## RuPd5 (space group P-62m)
PBEsol results
compression modulus: 226 GPa

## orthorhombic Ga$_5$AlAs$_6$ (space group #21)
PBEsol results
compression modulus: 70 GPa

## monoclinic Mg$_2$AgInS$_4$ (space group #8)
PET-OMAD-S (machine-learned potential) results
compression modulus: 54 GPa

## trigonal Ge$_2$S$_3$Te (space group #156)
rVV10 results
compression modulus: 38 GPa

## tetragonal NbW$_3$ (space group #123)
PBEsol results
compression modulus: 289 GPa

## MgCoO2 (space group P4/mmm)
MACE-MPA-0 (machine-learned potential) results
remark: not the ground state
compression modulus: 139 GPa

## tetragonal ScZrCdZn (space group #99)
PBEsol results
compression modulus: 93 GPa

## monoclinic MgBe$_2$ZnSe$_2$S$_2$ (space group #3)
PBEsol+U results
compression modulus: 73 GPa